DFT results

| compound | symmetry | system | method | remark | result |
|---|---|---|---|---|---|
| Ni(CH3CH(CH3)NC(CH3)NC(CH3)CH3) adsorbed on Al/Ni-terminated NiAl(110) | - | - | optB88-vdW//rev-vdW-DF2 | the same calculation in rev-vdW-DF2 missed its lab check | formation energy (against Ni(s), CH4(g), NH3(g) and H2(g)) 6.62 eV |
| reaction Ti(Cp)* → Ti* + (Cp)* on Si-terminated C49-TiSi2(021) (axes a < c < b) | - | - | rev-vdW-DF2 | this method puts whole depositions too far uphill | reaction energy (each species adsorbed separately) 1.97 eV |
| Ru(0001) (clean surface) | - | bis(ethylcyclopentadienyl)ruthenium adsorbed on a full inhibitor layer of pyridine (bound by pyridine → pyridine*; 2.5 per nm²), 1.57 nm² cell | optB88-vdW//r2SCAN+rVV10 | not checked against measurements | molecular adsorption energy (negative if bound) -1.06 eV |
| Ge(111), with one H on each top Ge atom | - | etch step (*Ge)SiH2F + H2O(g) → *GeH + SiH2F(OH)(g) (H2O breaking the last Si-Ge back bond), 1.25 nm² cell | transition-state theory on HSE06-D3(BJ)//r2SCAN+rVV10 | r2SCAN+rVV10 missed its lab check on barriers | log10 of the rate of crossing the barrier in s⁻¹ (from the gas at 1 Torr, per free site, 25 °C) -13.1; log10 of the rate of crossing the barrier in s⁻¹ (from the gas at 1 Torr, per free site, 250 °C) -6.9; log10 of the rate of crossing the barrier in s⁻¹ (from the gas at 1 Torr, per free site, 600 °C) -3.5; log10 of the rate constant of crossing the barrier in s⁻¹ (from the adsorbed state, 25 °C) -5.6; log10 of the rate constant of crossing the barrier in s⁻¹ (from the adsorbed state, 250 °C) 1.9 |
| Hf2Si2O5N2 (amorphous) | - | reaction Hf-O + HF → Hf-F + H-O of one molecule with one Hf-O bond, at one 2.23 Å bond picked as typical, with the attacked Hf bonded to 3 O and 2 N, and the leaving O to 1 Si and 2 Hf at angles of 117° and 129° to the bond | rev-vdW-DF2 on r2SCAN+rVV10 geometries | the same calculation in r2SCAN+rVV10 missed its lab check on reaction energies; a learned potential made the glass; other bonds change too; the search is unsure in glasses with a metal; the molecule falls apart with no barrier | reaction energy (from the free gas and the empty glass, negative if favourable) 0.29 eV |
| AlN | - | Ir-for-Al substitution (Ir_Al), charge +2, no free-carrier scattering, 1e20 defects/cm³, averaged over directions | PBEsol (partly with r2SCAN force constants) + T-matrix and Boltzmann transport | the same calculation in r2SCAN missed its lab check on dopants that give free carriers; from a small supercell, whose images affect the defect strongly | lattice thermal conductivity at 300 K (with only the defect's mass change) 111 W/(m K) |
| (3-aminopropyl)triethoxysilane adsorbed on bare Co(0001) | - | coverage 0.68 per nm², intact | rev-vdW-DF2 | the same calculation in r2SCAN+rVV10 missed its lab check; at best metastable, as a reacted form is lower in r2SCAN+rVV10 | adsorption energy (negative if bound) -1.84 eV |
| β-Si3N4(0001) with 6.0 Si-H and 6.0 NH per nm² | - | band of the bend of SiH bonded to three N (mixed with the antisymmetric Si-N stretch of NH bonded to two Si; the higher in wavenumber of 2 such; 3 modes per cell), 1.5 nm² cell | r2SCAN+rVV10 | less sure, as it couples to atoms that were held | share of the named motion in the band 56 % |
| amorphous In-Ga-Zn oxide (In:Ga:Zn = 2:3:1) | - | Ga atom (neighbours O at 1.84, 1.85, 1.89 and 1.92 Å; nearest metal Zn at 3.03 Å; 4.39 Å from the defect) at an O vacancy (charge +1; the missing O was bonded to 1 In and 2 Ga; nearest metals Ga at 1.8 Å, Ga at 2.0 Å, In at 2.3 Å, Ga at 3.4 Å and Zn at 3.6 Å) | r²SCAN | a learned potential made the glass; this form is never the stable one in HSE06 | net s spin on the atom (in its PAW sphere) 0.004 electrons; net p spin on the atom (in its PAW sphere) 0.003 electrons; net d spin on the atom (in its PAW sphere) 0.001 electrons |
| the gas-phase reaction SiMe3(acac) → SiMe3 + acac | - | acac: acetylacetonato | a collision-limit estimate on ωB97M-V//PBE0-D3(BJ) | not checked against measurements | log10 of an upper bound on the high-pressure rate constant in s⁻¹ (200 °C) -25.8; log10 of an upper bound on the high-pressure rate constant in s⁻¹ (300 °C) -17.8; log10 of an upper bound on the high-pressure rate constant in s⁻¹ (400 °C) -12.2 |
| gas-phase protolysis Ir(Me-amd)(CO)2 + N2H4 → Ir(NH2NH)(CO)2 + HMe-amd | - | HMe-amd: N,N'-dimethylacetamidine, Me-amd: N,N'-dimethylacetamidinate | transition-state theory with Eckart tunneling on PBE0-D3(BJ)//ωB97X-D3(BJ) | the same calculation in ωB97M-V missed its lab check on rates; overstated, as the saddle lies below the reactants | log10 of the rate constant in cm³ molecule⁻¹ s⁻¹ (100 °C, high-pressure limit) -17.0; log10 of the rate constant in cm³ molecule⁻¹ s⁻¹ (200 °C, high-pressure limit) -15.1; log10 of the rate constant in cm³ molecule⁻¹ s⁻¹ (300 °C, high-pressure limit) -14.0; log10 of the rate constant in cm³ molecule⁻¹ s⁻¹ (400 °C, high-pressure limit) -13.7 |
| the gas-phase reaction SiF3(NSi2H6) → SiF3 + NSi2H6 | - | NSi2H6: disilylamido | a collision-limit estimate on ωB97M(2)//PBE0-D3(BJ) | not checked against measurements | log10 of an upper bound on the high-pressure rate constant in s⁻¹ (200 °C) -37.9; log10 of an upper bound on the high-pressure rate constant in s⁻¹ (300 °C) -27.9; log10 of an upper bound on the high-pressure rate constant in s⁻¹ (400 °C) -20.8 |
| amorphous SiO2 with free OH at a surface density of 1.4 groups/nm² | - | one impact of a neutral 50 eV Ar atom, incident at 75° from the normal, on a line that passes 1.57 Å from O 0.6 Å below the top and 1.87 Å from O 0.4 Å below the top, slab at 0 K, at the moment of the greatest force on the projectile | r2SCAN+rVV10 on r2SCAN geometries | not checked against measurements; one trajectory, not a mean; a learned potential made the glass | potential energy (relative to the slab at rest and the projectile far away) 5.23 eV |
| the gas-phase ion-pair formation e⁻ + MoBr(CO)2 → Mo(CO)2⁺ + Br⁻ + e⁻ | - | - | r2SCAN-D4//ωB97X-D3(BJ) | not checked against measurements; a ground state's spin is unsure | thermochemical threshold energy at 0 K 7.75 eV |
| amorphous In-Ga oxide (In:Ga = 1:5) | - | O atom (neighbours Ga at 1.82 Å (which has 4 O), Ga at 1.87 Å (4 O), Ga at 1.91 Å (3 O); 2.91 Å from the defect) at an O vacancy (charge +1; the missing O was bonded to 4 Ga; nearest metals Ga at 1.9 Å, Ga at 2.1 Å, Ga at 2.4 Å, Ga at 2.4 Å and Ga at 3.2 Å) | LAK on r2SCAN geometries | a learned potential made the glass; this form is never the stable one in HSE06 | net s spin on the atom (in its PAW sphere) 0.009 electrons; net p spin on the atom (in its PAW sphere) 0.047 electrons |
| gaseous FeO(OH) | - | name: hydroxooxoiron | PBE0-D3(BJ)//ωB97X-D3(BJ) | the quartet is spin-contaminated, so the true gap may differ much; a ground state's spin is unsure | electronic energy of the quartet relative to the sextet 0.17 eV |
| surface reaction CCHCHCHC* + O* ⟶ CCHCHCC* + OH* on the Rh(211) slab | - | - | rev-vdW-DF2 | this method missed its lab check | activation barrier from the separately adsorbed reactants 1.58 eV |
| the gas-phase dissociation ZrMeCl2 → ZrMeCl + Cl | - | - | CCSD(T)//ωB97X-D3(BJ) | not checked against measurements; a ground state's spin is unsure | bond dissociation energy at 0 K 5.43 eV |
| W5Si3 | I4/mcm | W on Si's site, the 8h Si site | r²SCAN | - | relaxation volume (192-site supercell) 6.4 Å³; distance from the defect atom to the nearest W atom 2.55 Å; displacement of the W defect atom from the center of its site 0.15 Å; Bader charge of the W defect atom 0.00 e |
| PtOBr⁻ formation by electron attachment to gas-phase PtOBr2 with loss of a neutral bromine atom | - | - | CCSD(T)//ωB97X-D3(BJ) | not checked against measurements; a ground state's spin is unsure | thermochemical threshold energy at 0 K -1.92 eV |
| SiF2(CH3)2/Mo(110) | - | - | r2SCAN+rVV10//rev-vdW-DF2 | the same calculation in rev-vdW-DF2 missed its lab check on binding energies | harmonic free energy of adsorption at 10 Pa (200 °C) 0.58 eV; harmonic free energy of adsorption at 10 Pa (300 °C) 0.81 eV; harmonic free energy of adsorption at 10 Pa (400 °C) 1.04 eV |
| surface reaction CH3C(CH3)N* + O* ⟶ CH3C(CH2)N* + OH* on the W(110) slab | - | - | r2SCAN+rVV10//rev-vdW-DF2 | the same calculation in rev-vdW-DF2 missed its lab check | activation barrier from the separately adsorbed reactants 1.35 eV |
| AlB2-type NbB2 | P6/mmm | r2SCAN structure | LAK + Boltzmann transport with a constant mean free path | not checked against measurements | transverse orbital magnetoresistance Δρ/ρ (averaged over three axes, with field times mean free path at 100 T nm) 1.1 %; transverse orbital magnetoresistance Δρ/ρ (averaged over three axes, with field times mean free path at 1000 T nm) 24 %; longitudinal orbital magnetoresistance Δρ/ρ (averaged over three axes, with field times mean free path at 100 T nm) 0.42 %; longitudinal orbital magnetoresistance Δρ/ρ (averaged over three axes, with field times mean free path at 1000 T nm) 13 % |
| ZrB2 | P6/mmm, no. 191 | Mo diffusing by the vacancy mechanism, on Zr's site, paired with a vacancy of Zr | PBEsol on r2SCAN geometries | - | magnetic moment of Mo (at the transition state) 0.05 μB |
| [Pt(SO4)(H2O)3] dissolved in water | - | square planar, singlet, ligand bound by 1 sulfuryl O; ligand, in any protonation state: sulfate | B3LYP-D4/C-PCM with 12 explicit outer waters | - | mean bond length from Pt to the ligand's sulfuryl O 2.031 Å; mean bond length from Pt to water 2.048 Å; number of hydrogen bonds donated to the outer waters 5; number of hydrogen bonds accepted from the outer waters 6 |
| unmodified anatase TiO2(001) | - | etch step *TiF + HF(g) → *TiF-F + H (on 1 OH) (HF splitting its H-F bond; once the site has reacted with 1 HF), 1.28 nm² cell | transition-state theory on r2SCAN+rVV10 | not checked against measurements; a barrierless path may exist; a lower path may exist | log10 of the rate of crossing the barrier in s⁻¹ (from the gas at 1 Torr, per free site, 250 °C) 1.5; log10 of the rate of crossing the barrier in s⁻¹ (from the gas at 1 Torr, per free site, 600 °C) 2.3; log10 of the rate constant of crossing the barrier in s⁻¹ (from the adsorbed state, 25 °C) -1.5; log10 of the rate constant of crossing the barrier in s⁻¹ (from the adsorbed state, 250 °C) 5.0; log10 of the rate constant of crossing the barrier in s⁻¹ (from the adsorbed state, 600 °C) 8.4 |
| clean W-terminated WC(0001) surface with an adsorbed Co_5 cluster | - | lowest form found, unreacted with the surface | RPBE | the same calculation in r2SCAN+rVV10 missed its lab check | binding energy per atom against isolated adatoms (positive if bound) 0.15 eV; energy to detach one atom as an isolated adatom 0.46 eV; energy per atom relative to the bulk metal 0.23 eV; binding energy per atom against free atoms (positive if bound) 4.12 eV; energy to split into adsorbed clusters of 3 and 2 atoms 0.52 eV |
| self-supporting (110)-cut sheet of orthorhombic HfO2 (polar space group Pmn2_1, No. 31) made up of 5 layers of cations | - | indexed on a 3.4 × 5.1 × 3.8 Å cell, at -1.5% biaxial strain, bare | r2SCAN+rVV10 | not checked against measurements | mean cation Bader charge in cation layer 1 (counted from the surface, mean of both faces) 2.64 e; mean cation Bader charge in cation layer 2 (counted from the surface, mean of both faces) 2.66 e; mean cation Bader charge in cation layer 3 (counted from the surface, mean of both faces) 2.66 e |
| bcc Mo(110) / 14.2 O atoms per nm² / bcc W(110) junction | - | listed from the bottom up, strained by up to 0.3%, close-packed rows parallel | GGA-PBEsol | the same calculation in r2SCAN missed its lab check; an idealized interface | work of separation (at the weakest cut) 1.78 J/m² |
| non-crystalline SiC hydrogenated to 42 at.% H (cell formula Si40C44H60) | - | reaction Si-Si + H2O → Si-OH + H-Si of one molecule with one Si-Si bond, at one 2.4 Å bond picked for a low transition state, with the attacked Si bonded to 3 C and 1 Si, and the leaving Si to 3 C and 1 Si at angles of 96°, 101° and 118° to the bond | transition-state theory on r2SCAN+rVV10 | not checked against measurements; the glass is a bond-switching model; other bonds change too; no tunnelling or back reaction | log10 of the prefactor in s⁻¹ (including the zero-point term, 25 °C) 12.7; log10 of the rate constant in s⁻¹ (once the molecule is beside the bond, 400 °C) -1.3; log10 of the rate per bond in s⁻¹ (in equilibrium with the gas at 1 bar, 400 °C) -3.9; log10 of the prefactor in s⁻¹ (including the zero-point term, 400 °C) 11.4; log10 of the rate constant in s⁻¹ (once the molecule is beside the bond, 900 °C) 3.7; log10 of the rate per bond in s⁻¹ (in equilibrium with the gas at 1 bar, 900 °C) 0.2 |
| ZrO2:Y,Ti (antipolar Pbca, Y = 12.5% of cations, Ti = 6.25% of cations, compensating V_O = 3.12% of O sites) | - | stress-free, one quasi-random Zr26Y4Ti2O62 cell | r2SCAN+rVV10 | - | effective coordination number of Y 6.6; mean bond length of Y 2.266 Å; effective coordination number of Zr 6.6; mean bond length of Zr 2.143 Å; effective coordination number of Ti 5.3; mean bond length of Ti 1.940 Å |
| amorphous Ga-Zn-O with Ga:Zn = 1:5 | - | Ga atom (neighbours O at 1.80, 1.83, 1.84 and 1.89 Å; nearest metal Zn at 2.69 Å; 7.51 Å from the defect) at an O vacancy holding one H (charge 0; as H on metal; the missing O was bonded to 1 Ga and 3 Zn; nearest metals Ga at 1.7 Å, Zn at 2.2 Å, Zn at 2.3 Å, Zn at 2.7 Å and Zn at 3.3 Å) | LAK on r2SCAN geometries | a learned potential made the glass; it may ionize in a larger cell; this form is never the stable one in HSE06 | net s spin on the atom (in its PAW sphere) 0.003 electrons; net p spin on the atom (in its PAW sphere) 0.003 electrons; net d spin on the atom (in its PAW sphere) 0.000 electrons |